First-principles data

PBE run on AuBe5-type ZrNi5 [F-43m], under biaxial strain of -2.4% in the (111) plane, other dimensions fixed finished: electronic density of states near the Fermi level (within about 0.2 eV) = 1.111 states/eV per atom, degree of spin polarisation around E_F = -17.27 %, largest on-site spin moment = 0.214 μB, ΔE vs. the undeformed cell = 21.30 meV atom⁻¹, average in-plane stress (tensile positive) = -11.72 GPa
PET-OMat-S (machine-learned potential) run on V2TaNbO8 [Imm2], under uniaxial strain of -1.6% in the [010] direction finished: cell volume per atom = 11.5 A^3/atom